Computed values

a-Ge15Sb12Te26Se47 by r2SCAN+rVV10 (remark: a learned potential made the glass; its conductivities tend to be high) => 300 K min. thermal conductivity (Cahill-Pohl) 0.24 W/(m K), κ_min (Cahill-Pohl, high-T limit) 0.25 W/(m K), vL 2.17 km s⁻¹, transverse sound velocity 1.15 km s⁻¹
amorphous Hf49Sc35La16 oxide by r2SCAN+rVV10 (remark: a learned potential made the glass) => 300 K min. thermal conductivity (Cahill-Pohl) 0.90 W/(m K), κ_min (Cahill-Pohl, high-T limit) 1.0 W/(m K), vL 4.90 km s⁻¹, transverse sound velocity 2.52 km s⁻¹
amorphous 81.3ZnO·9.9Al2O3·8.8SnO2 by r2SCAN+rVV10 (remark: a learned potential made the glass) => 300 K min. thermal conductivity (Cahill-Pohl) 0.98 W/(m K), κ_min (Cahill-Pohl, high-T limit) 1.1 W/(m K), vL 5.29 km s⁻¹, transverse sound velocity 2.70 km s⁻¹
amorphous 49.6HfO2·22.6Al2O3·18Y2O3·9.8Ta2O5 by r2SCAN+rVV10 (remark: a learned potential made the glass) => 300 K min. thermal conductivity (Cahill-Pohl) 1.0 W/(m K), κ_min (Cahill-Pohl, high-T limit) 1.1 W/(m K), vL 5.23 km s⁻¹, transverse sound velocity 2.81 km s⁻¹
a-As50Sb9P9S32 by r2SCAN+rVV10 (remark: a learned potential made the glass; its conductivities tend to be high) => 300 K min. thermal conductivity (Cahill-Pohl) 0.35 W/(m K), κ_min (Cahill-Pohl, high-T limit) 0.36 W/(m K), vL 2.72 km s⁻¹, transverse sound velocity 1.48 km s⁻¹
amorphous 71SiO2·21.3Li2O·7.7Y2O3 by r2SCAN+rVV10 (remark: a learned potential made the glass) => 300 K min. thermal conductivity (Cahill-Pohl) 1.1 W/(m K), κ_min (Cahill-Pohl, high-T limit) 1.2 W/(m K), vL 5.52 km s⁻¹, transverse sound velocity 3.20 km s⁻¹
a-In15As45Se40 by r2SCAN+rVV10 (remark: a learned potential made the glass; its conductivities tend to be high) => 300 K min. thermal conductivity (Cahill-Pohl) 0.31 W/(m K), κ_min (Cahill-Pohl, high-T limit) 0.32 W/(m K), vL 2.54 km s⁻¹, transverse sound velocity 1.35 km s⁻¹
a-Ge20Si22Te58 by r2SCAN+rVV10 (remark: a learned potential made the glass; its conductivities tend to be high) => 300 K min. thermal conductivity (Cahill-Pohl) 0.27 W/(m K), κ_min (Cahill-Pohl, high-T limit) 0.28 W/(m K), vL 2.43 km s⁻¹, transverse sound velocity 1.35 km s⁻¹
amorphous 53.4HfO2·33TiO2·13.6Lu2O3 by r2SCAN+rVV10 (remark: a learned potential made the glass) => 300 K min. thermal conductivity (Cahill-Pohl) 0.93 W/(m K), κ_min (Cahill-Pohl, high-T limit) 1.0 W/(m K), vL 4.83 km s⁻¹, transverse sound velocity 2.53 km s⁻¹
a-Al0.49Si0.34La0.17O1.477N0.128 by r2SCAN+rVV10 (remark: a learned potential made the glass) => 300 K min. thermal conductivity (Cahill-Pohl) 1.1 W/(m K), κ_min (Cahill-Pohl, high-T limit) 1.3 W/(m K), vL 6.22 km s⁻¹, transverse sound velocity 3.33 km s⁻¹
amorphous Zn46In20Ga17Si17 oxide by r2SCAN+rVV10 (remark: a learned potential made the glass) => 300 K min. thermal conductivity (Cahill-Pohl) 0.93 W/(m K), κ_min (Cahill-Pohl, high-T limit) 1.0 W/(m K), vL 4.93 km s⁻¹, transverse sound velocity 2.55 km s⁻¹
amorphous 33.3Ta2O5·46.7TiO2·20PbO by r2SCAN+rVV10 (remark: a learned potential made the glass) => 300 K min. thermal conductivity (Cahill-Pohl) 0.75 W/(m K), κ_min (Cahill-Pohl, high-T limit) 0.81 W/(m K), vL 4.05 km s⁻¹, transverse sound velocity 2.12 km s⁻¹
amorphous La48Hf44Zr8 oxide by r2SCAN+rVV10 (remark: a learned potential made the glass) => 300 K min. thermal conductivity (Cahill-Pohl) 0.80 W/(m K), κ_min (Cahill-Pohl, high-T limit) 0.87 W/(m K), vL 4.62 km s⁻¹, transverse sound velocity 2.37 km s⁻¹
amorphous 54.5PbO·16.4Nb2O5·24.2ZrO2·4.8Bi2O3 by r2SCAN+rVV10 (remark: a learned potential made the glass; the cells have voids) => 300 K min. thermal conductivity (Cahill-Pohl) 0.54 W/(m K), κ_min (Cahill-Pohl, high-T limit) 0.56 W/(m K), vL 3.15 km s⁻¹, transverse sound velocity 1.69 km s⁻¹
amorphous 25.4Na2O·50.7SiO2·23.9Al2O3 by r2SCAN+rVV10 (remark: a learned potential made the glass) => 300 K min. thermal conductivity (Cahill-Pohl) 1.0 W/(m K), κ_min (Cahill-Pohl, high-T limit) 1.2 W/(m K), vL 5.66 km s⁻¹, transverse sound velocity 3.26 km s⁻¹
amorphous 50Nb2O5·50Ta2O5 by r2SCAN+rVV10 (remark: a learned potential made the glass) => 300 K min. thermal conductivity (Cahill-Pohl) 0.78 W/(m K), κ_min (Cahill-Pohl, high-T limit) 0.84 W/(m K), vL 4.24 km s⁻¹, transverse sound velocity 2.38 km s⁻¹
a-(SnO2)0.844(Ga2O3)0.098(In2O3)0.058 by r2SCAN+rVV10 (remark: a learned potential made the glass) => 300 K min. thermal conductivity (Cahill-Pohl) 0.95 W/(m K), κ_min (Cahill-Pohl, high-T limit) 1.1 W/(m K), vL 5.12 km s⁻¹, transverse sound velocity 2.69 km s⁻¹
amorphous 57.5CaO-27.7Al2O3-7.9SiO2-6.9MgO (mol%) by r2SCAN+rVV10 (remark: a learned potential made the glass) => 300 K min. thermal conductivity (Cahill-Pohl) 1.1 W/(m K), κ_min (Cahill-Pohl, high-T limit) 1.3 W/(m K), vL 6.44 km s⁻¹, transverse sound velocity 3.46 km s⁻¹
amorphous Al56B22Y22 oxide by r2SCAN+rVV10 (remark: a learned potential made the glass) => 300 K min. thermal conductivity (Cahill-Pohl) 1.2 W/(m K), κ_min (Cahill-Pohl, high-T limit) 1.5 W/(m K), vL 6.69 km s⁻¹, transverse sound velocity 3.55 km s⁻¹
amorphous 63.2Ta2O5·19.8Bi2O3·5.7Al2O3·11.3WO3 by r2SCAN+rVV10 (remark: a learned potential made the glass) => 300 K min. thermal conductivity (Cahill-Pohl) 0.68 W/(m K), κ_min (Cahill-Pohl, high-T limit) 0.71 W/(m K), vL 3.64 km s⁻¹, transverse sound velocity 1.97 km s⁻¹
a-Hf0.62Sr0.38O1.178N0.295 by r2SCAN+rVV10 (remark: a learned potential made the glass) => 300 K min. thermal conductivity (Cahill-Pohl) 0.75 W/(m K), κ_min (Cahill-Pohl, high-T limit) 0.81 W/(m K), vL 4.32 km s⁻¹, transverse sound velocity 2.28 km s⁻¹
amorphous 44.9Al2O3·34.8HfO2·20.3MgO by r2SCAN+rVV10 (remark: a learned potential made the glass) => 300 K min. thermal conductivity (Cahill-Pohl) 1.2 W/(m K), κ_min (Cahill-Pohl, high-T limit) 1.4 W/(m K), vL 6.15 km s⁻¹, transverse sound velocity 3.33 km s⁻¹
a-Si0.8Al0.2O0.407N0.996 by r2SCAN+rVV10 (remark: a learned potential made the glass) => 300 K min. thermal conductivity (Cahill-Pohl) 1.5 W/(m K), κ_min (Cahill-Pohl, high-T limit) 2.3 W/(m K), vL 9.37 km s⁻¹, transverse sound velocity 5.42 km s⁻¹
a-Hf0.91Sc0.09O1.212N0.495 by r2SCAN+rVV10 (remark: a learned potential made the glass) => 300 K min. thermal conductivity (Cahill-Pohl) 0.93 W/(m K), κ_min (Cahill-Pohl, high-T limit) 1.0 W/(m K), vL 4.94 km s⁻¹, transverse sound velocity 2.60 km s⁻¹
amorphous La66Si19Zr15 oxide by r2SCAN+rVV10 (remark: a learned potential made the glass) => 300 K min. thermal conductivity (Cahill-Pohl) 0.78 W/(m K), κ_min (Cahill-Pohl, high-T limit) 0.85 W/(m K), vL 4.62 km s⁻¹, transverse sound velocity 2.39 km s⁻¹
a-Ge46Si15Te5Se34 by r2SCAN+rVV10 (remark: a learned potential made the glass; its conductivities tend to be high) => 300 K min. thermal conductivity (Cahill-Pohl) 0.43 W/(m K), κ_min (Cahill-Pohl, high-T limit) 0.45 W/(m K), vL 3.32 km s⁻¹, transverse sound velocity 1.89 km s⁻¹
a-As22Sb34Se44 by r2SCAN+rVV10 (remark: a learned potential made the glass; its conductivities tend to be high) => 300 K min. thermal conductivity (Cahill-Pohl) 0.27 W/(m K), κ_min (Cahill-Pohl, high-T limit) 0.28 W/(m K), vL 2.30 km s⁻¹, transverse sound velocity 1.24 km s⁻¹
amorphous 89.5TiO2·5.3Bi2O3·5.3WO3 by r2SCAN+rVV10 (remark: a learned potential made the glass) => 300 K min. thermal conductivity (Cahill-Pohl) 1.1 W/(m K), κ_min (Cahill-Pohl, high-T limit) 1.2 W/(m K), vL 5.55 km s⁻¹, transverse sound velocity 3.02 km s⁻¹
amorphous Ge50Sb5Se27Te18 by r2SCAN+rVV10 (remark: a learned potential made the glass; its conductivities tend to be high) => 300 K min. thermal conductivity (Cahill-Pohl) 0.34 W/(m K), κ_min (Cahill-Pohl, high-T limit) 0.35 W/(m K), vL 2.78 km s⁻¹, transverse sound velocity 1.53 km s⁻¹
amorphous 70.1SiO2·19.5K2O·10.4P2O5 by r2SCAN+rVV10 (remark: a learned potential made the glass) => 300 K min. thermal conductivity (Cahill-Pohl) 0.76 W/(m K), κ_min (Cahill-Pohl, high-T limit) 0.82 W/(m K), vL 4.37 km s⁻¹, transverse sound velocity 2.45 km s⁻¹
amorphous 81HfO2·19BaO by r2SCAN+rVV10 (remark: a learned potential made the glass) => 300 K min. thermal conductivity (Cahill-Pohl) 0.78 W/(m K), κ_min (Cahill-Pohl, high-T limit) 0.84 W/(m K), vL 4.33 km s⁻¹, transverse sound velocity 2.25 km s⁻¹
a-In11Sb34Te55 by r2SCAN+rVV10 (remark: a learned potential made the glass; its conductivities tend to be high) => 300 K min. thermal conductivity (Cahill-Pohl) 0.24 W/(m K), κ_min (Cahill-Pohl, high-T limit) 0.24 W/(m K), vL 2.29 km s⁻¹, transverse sound velocity 1.20 km s⁻¹